Crystal	Symmetry	Case	Functional	Remark	Result
4H-SiC	P63mc	vacancy of C next to interstitial H, on the quasi-cubic site of C, net spin 0 μB at charge +1 and 1 μB at charge 0	HISS	such barriers missed their lab check, and real ones can be far lower	classical barrier to electron trapping by the defect in charge state +1, from configuration-coordinate curves 0.68 eV; electron capture barrier from Marcus theory (initial charge state +1) 0.41 eV; Marcus-theory energy barrier to hole capture, initial charge 0 1.66 eV
bixbyite In2O3	Ia-3	nitrogen dopant on an oxygen site adjacent to a hydrogen interstitial defect, total magnetic moment 1 μB for q = +3 and 0 μB for q = +2, metastable configuration at q = +2	DD-r2SCAN	it has rearranged away from the named sites; one charge is never the lowest (negative U); the pair isn't bound at some charges; the host also self-traps holes; such barriers missed their lab check, and real ones can be far lower	classical barrier to hole trapping by the defect in charge state +2, from configuration-coordinate curves 0.09 eV; Marcus-theory energy barrier to hole capture, initial charge +2 0.03 eV
cubic Y2O3	Ia-3	Bi on Y's site, on the Y site with 6 O neighbours at a mean 2.28 Å, net spin 0 μB at charge +2 and 1 μB at charge +1	HSE06 hybrid DFT	one charge is never the lowest (negative U); from an extrapolated curve; such barriers missed their lab check, and real ones can be far lower	classical barrier to electron trapping by the defect in charge state +2, from configuration-coordinate curves 1.22 eV
diamond cubic Si	Fd-3m	Pt on Si's site next to interstitial F, net spin 1 μB at charge 0 and 0 μB at charge -1, in a metastable form at charge 0	HSE06 hybrid DFT	from an extrapolated curve; such barriers missed their lab check, and real ones can be far lower	classical barrier to electron trapping by the defect in charge state 0, from configuration-coordinate curves 0.36 eV; classical barrier to hole trapping by the defect in charge state -1, from configuration-coordinate curves 0.40 eV
monoclinic HfO2	P21/c	Y on Hf's site next to a vacancy of O, on the O site with 3 Hf neighbours at a mean 2.08 Å, net spin 1 μB at charge 0 and 0 μB at charge -1	HISS	such barriers missed their lab check, and real ones can be far lower	classical barrier to electron trapping by the defect in charge state 0, from configuration-coordinate curves 0.05 eV; electron capture barrier from Marcus theory (initial charge state 0) 0.04 eV
GaAs	-	arsenic vacancy adjacent to a hydrogen interstitial defect, net spin moment: 1 μB for charge +1, 0 μB for charge 0	r2SCAN meta-GGA	one charge is never the lowest (negative U); one vibration describes it poorly; such barriers missed their lab check, and real ones can be far lower	classical barrier to electron trapping by the defect in charge state +1, from configuration-coordinate curves 0.04 eV
GaP	-	phosphorus vacancy, net spin moment: 1 μB for charge -2, 0 μB for charge -3	HSE06 hybrid DFT	one charge is never the lowest (negative U); the same atoms are lower as another defect; the carrier changes its orbital on the way; such barriers missed their lab check, and real ones can be far lower	classical barrier to electron trapping by the defect in charge state -2, from configuration-coordinate curves 0.03 eV; electron capture barrier from Marcus theory (initial charge state -2) 0.03 eV
C	Fd-3m	substitutional aluminum impurity adjacent to a hydrogen interstitial defect, net spin moment: 0 μB for charge 0, 1 μB for charge -1	HSE06 hybrid DFT	the pair isn't bound at some charges; one vibration describes it poorly; from an extrapolated curve; such barriers missed their lab check, and real ones can be far lower	classical barrier to electron trapping by the defect in charge state 0, from configuration-coordinate curves 1.35 eV; electron capture barrier from Marcus theory (initial charge state 0) 0.21 eV